Computed values

Calculations on a single Ru adatom at an A step (with a square microfacet) of Re(0001) with PBEsol yield an energy change for attachment to the step from the lower terrace, relative to the terrace site of -1.205 eV. Calculations on an F atom (bonded to Al of the surface; one of 2 alike) of reacted hexafluorobutadiene (split into 2 × F (on Al) and C4F4 (on Al)) on bare Al(111) (coverage 0.91 per nm²) with PBEsol ΔSCF on r²SCAN+rVV10 geometries (remark: not checked against measurements; other products may be lower) yield a ΔEB(F 1s) + Φ(adsorbate-free surface), relative to gaseous C4F6 F bonded to C at 1.31 Å of -6.93 eV. Calculations on interstitial O near the Al2O3/Al0.25Ga0.75N(0001) interface (3.8 Å on the Al2O3 side of interface 1 (Ga-face Al0.25Ga0.75N(0001)/a-Al2O3), bonded to 2 Al + 1 O at charge 0 and to 3 Al at charge -2) with HSE06 (remark: one site in one model; this method missed its lab check) yield an isotropic 17O hyperfine parameter at the most spin-polarized atom in charge state -1 of -59.7 MHz. Calculations on an extra Y atom in fluorosilicate glass (SiOF) with 7% F (for q = +1, averaged over cells with only the lowest-energy site of each counted) with r2SCAN (remark: this method missed its lab check; the glass is a bond-switching model) yield a nearest-neighbor distance of Y of 1.99 angstrom. Calculations on the etch step *NH2 + *NH → *N + NH3(g) (NH3 forming from NH2 and a neighbouring NH; once the site has reacted with 3 HBr) on bare GaN(10-10) (0.99 nm² cell) with r²SCAN+rVV10 (remark: not checked against measurements; the initial surface may have a lower form) yield a net energy change of the reaction ending in isolated products of 3.98 eV and a ΔE to the adsorbed products, before desorption of 2.62 eV. With PBEsol on HSE06 geometries, we obtain for O-site F neighboring O-site C in monoclinic O2Zr [P21/c, monoclinic] (charge 0, spin 1/2, on the O site with 4 Zr at a mean 2.21 Å and the O site with 3 Zr at a mean 2.09 Å, about C1 symmetry, nucleus: F with 3 Zr at 2.12 to 2.35 Å, part of the defect, 2.64 Å from the atom with the most spin) (remark: this charge is never the stable one) an atomic spin population (Voronoi partitioning) of 0.000 electrons. With HISS, we obtain for Y-site Zr in cubic O3Y2 (Y site type: 6 × O at mean 2.28 Å, spin polarization 1 μB at q = 0 and 0 μB at q = -1, metastable minimum used for q = -1) (remark: a lower electronic state was found; such barriers missed their lab check, and real ones can be far lower) a classical electron capture barrier at charge 0 from the configuration coordinate diagram of 0.22 eV and a Marcus barrier for electron capture in charge state 0 of 0.19 eV. With harmonic transition-state theory on r²SCAN+rVV10//rev-vdW-DF2, we obtain for the reaction Ti(CH3)2Cp2* → Ti(CH3)Cp2* + CH3* on N/Ti-terminated TiN(100) (remark: the same calculation in rev-vdW-DF2 missed its lab check on barriers; the barrier may be too low, as DFT didn't follow the whole path) a log10 of the forward rate constant in s⁻¹ at 200 °C of 11.1, a log10 of the forward rate constant in s⁻¹ at 300 °C of 11.4, a log10 of the forward rate constant in s⁻¹ at 400 °C of 11.6, a log10 of the reverse reaction rate per site in s⁻¹ at unit coverages and 300 °C of 5.0 and a log10 of the reactive sticking coefficient at 300 °C of 0.0. With rev-vdW-DF2, we obtain for Ni(iPr-dad)2 adsorbed on Al/Ni-terminated NiAl(110) precovered with 7.3 CH3 per nm² (1.64 nm² cell, iPr-dad: 1,4-diisopropyl-1,4-diazabutadiene) a sum of net atomic Bader charges over the adsorbate of 0.06 e, a ΔΦ_ads of -0.47 eV and an upper end of the adsorbate's harmonic vibrational spectrum of 3096 cm-1. With LAK ΔSCF on r²SCAN geometries, we obtain for a Ga atom (neighbours O at 1.82, 1.93, 2.00 and 2.15 Å; H at 1.62 Å; nearest metal In at 2.92 Å; 1.62 Å from the defect) at an O vacancy holding one H (charge +1; as H on metal; the missing O was bonded to 2 In, 1 Ga and 1 Zn; nearest metals Ga at 1.8 Å, Zn at 2.1 Å, In at 2.2 Å, In at 2.5 Å and In at 3.4 Å) in amorphous oxide with a metal composition of In:Ga:Zn = 3:2:1 (remark: not checked against measurements; a learned potential made the glass; without the cell's charged background, about 0.2 eV higher per unit of positive charge) a Ga 2p core-level shift (CLS) from the mean Ga binding energy in the pristine film of 0.10 eV. With r²SCAN+rVV10, we obtain for the reaction Ga(C2H5)2* + F* + C2H6(g) → Ga(C2H5)3* + HF(g) at a top Ga atom (originally bonded to 5 F) on amorphous form of GaF3 (surface area of 1.39 nm² per cell) (remark: not checked against measurements; a state may be metastable; one site of one small amorphous model) a reaction energy of ligand uptake of 1.85 eV. With r²SCAN on HSE06 geometries, we obtain for a substitutional Se impurity in diamond (C) (charge -1, spin 1/2, about Cs symmetry, nucleus: C with 3 C at 1.51 to 1.52 Å and 1 Se at 1.87 Å, 1.87 Å from the atom with the most spin, the lower in isotropic coupling's size of 2 such) (remark: this charge is never the stable one; probably depends on the cell's size) an atomic spin population (Voronoi partitioning) of 0.074 electrons. With r2SCAN, we obtain for O2Si [P41212, tetragonal] (α-cristobalite, uniaxial tension along [001], other stresses relaxed) (remark: this method missed its lab check; in r2SCAN an instability sets in before the peak; the crystal gives way abruptly) an ideal tensile strength σ_ideal at the first Cauchy stress maximum of 62.0 GPa. Calculations on a supported 5-atom Mg cluster on adsorbate-free C54-TiSi2(001) (adsorbed without reacting with the surface) with RPBE (remark: the same calculation in r2SCAN+rVV10 missed its lab check; rests on an intact structure that is metastable against reacting with the surface; the thin slab distorts; the surface is metastable, as it has a lower form) yield an energy of the non-flat (heaped or upright) geometry referenced to the flat-lying geometry of 0.24 eV. With r2SCAN, we obtain for an O atom (bonded to 2 Ga and 2 Zn; to 1 Ga and 2 Zn without the defect; 2.95 Å from the defect) at interstitial H (charge -1; as H on metal; nearest metals Ga at 1.5 Å, Ga at 2.6 Å, Zn at 2.9 Å, Zn at 3.0 Å and Ga at 3.1 Å) in Ga-Zn-O in the amorphous phase (Ga:Zn at. ratio 1:2) (remark: not checked against measurements; a learned potential made the glass; usually not the lowest form at this charge; includes a lasting rearrangement of the glass; without the cell's charged background, about 0.2 eV higher per unit of positive charge; with the core hole its sign may differ) an O 1s binding energy shift without final-state effects, relative to the O average in the defect-free film of 0.44 eV and a defect-induced initial-state shift in the O 1s binding energy of the same atom of 0.45 eV. With ωB97M-V/SMD//B3LYP-D4 with no outer waters, we obtain for the aqueous species TaO(C2H4NO2)(OH)4²⁻ (distorted octahedral, singlet, ligand bound by 1 amine N; ligand, in any protonation state: glycinate) a ligand amine N–Ta Wiberg bond order of 0.22, a Wiberg bond index (WBI) of the Ta–oxo bond of 1.57, a minimum tantalum–hydroxide Wiberg bond index of 0.61 and a maximum tantalum–hydroxide bond order (Wiberg) of 0.79. Calculations on the etch step CH2F2(g) → CH2F (on 1 O) + F (on 1 Ge) (CH2F2 breaking its C-F bond) on bare (110) surface of rutile GeO2 (simulation cell of 1.07 nm²) with r²SCAN+rVV10 (remark: sensitive to the slab's thickness) yield a highest occupied level of the slab relative to the vacuum level before reaction of -8.28 eV, a pre-reaction lowest unoccupied energy level of the slab with respect to vacuum of -6.02 eV and a Δμ⊥ per cell (initial surface → TS, outward positive) of 0.53 e Å. With RPBE, we obtain for diffusion of F along the fcc Cu Σ5 (310)[001] symmetric tilt GB (remark: the same calculation in r2SCAN missed its lab check) a ΔE for moving the solute from its most stable bulk Cu site to the segregation site (negative = downhill) of -0.94 eV. Calculations on a Cl atom (bonded to Nb) of intact adsorbed NbCl5 on bare Ru(0001) (coverage 0.99 per nm²) with r²SCAN ΔSCF on r²SCAN+rVV10 geometries (remark: not checked against measurements; a charge-transfer final state, so the main line may lie higher) yield a ΔEB(Cl 2p3/2) + Φ(adsorbate-free surface), relative to the average over 5 Cl bonded to Nb in gaseous NbCl5 of -3.36 eV and a final-state (screening) part of the Cl 2p3/2 shift (relative to Cl bonded to Nb in gaseous NbCl5, a mean over 5 such atoms, after adding the adsorbate-free surface's work function) of -1.94 eV. Calculations on a Si atom (bonded to 3 H, and to Ir of the surface) of intact adsorbed SiH3 on (2×2)-O_fcc/Ir(111) at θ_O = 0.25 (surface concentration Γ = 0.98 nm⁻²) with PBEsol ΔSCF on r²SCAN+rVV10 geometries (remark: not checked against measurements; at best metastable, as a reacted form is lower) yield a Si 2p3/2 BE shift from Si with 4 bonded H neighbors in SiH4 vapor (WF of the adsorbate-free surface added) of -2.62 eV. Calculations on a Zn atom (bonded to 4 O; 3.61 Å from the defect) at an O vacancy (charge +2; the missing O was bonded to 1 In and 3 Zn; nearest metals Zn at 2.1 Å, Zn at 2.1 Å, In at 2.5 Å, Zn at 2.8 Å and In at 3.3 Å) in In-Zn-O in the amorphous phase (In:Zn at. ratio 1:3) with LAK on r²SCAN geometries (remark: such values missed their lab check; a learned potential made the glass) yield a C_Q(⁶⁷Zn) of 26.5 MHz. Calculations on Ga-site Sr in Al3GaP4 [P-43m, cubic] (ordered alloy) with HSE06 (remark: not checked against measurements) yield a highest thermodynamically stable charge state of 1 e and a lower end of the stable charge-state range of -1 e. With HSE06, we obtain for C on O's site next to Ti on Hf's site in monoclinic HfO2 [P21/c] (charge +1, spin 1/2, on the O site with 3 Hf at a mean 2.08 Å, about C1 symmetry, nucleus: O with 1 C at 1.39 Å, 1 Ti at 2.06 Å and 2 Hf at 2.34 to 2.56 Å, 1.39 Å from the atom with the most spin) (remark: this charge is never the stable one) a ¹⁷O HFC principal value Aii (lowest in magnitude) of 1.95 MHz, a ¹⁷O HFC principal value Aii (second largest in magnitude) of 4.86 MHz, a ¹⁷O A-tensor eigenvalue of largest magnitude of -50.9 MHz and a core correction A1c to the ¹⁷O Fermi-contact hyperfine coupling of 14.4 MHz. Calculations on a free-standing ZrO2 slab (parent phase: polar orthorhombic Pca21, orientation: (001), cation layers: 6) (polar c axis, 1×2 supercell, 2 OH⁻ adsorbed on the positive surface and as many H⁺ on the negative, 2 Gd substituting for Zr and 1 O vacancy, all per 53 Å² cell, dopants in the central layers) with r²SCAN+rVV10 (remark: not checked against measurements; the doped film is only metastable; sensitive to the arrangement of H; the k-mesh can miss a band edge; 4f levels left out) yield an ionization energy at the positive polar face of 6.55 eV, a VBM depth below the vacuum level of the negative polar face of 7.04 eV, an EA of the positively polarized surface of 2.57 eV, an electron affinity χ of the negatively poled surface of 3.06 eV and a calculated bandgap energy (counting any surface states) of 3.98 eV.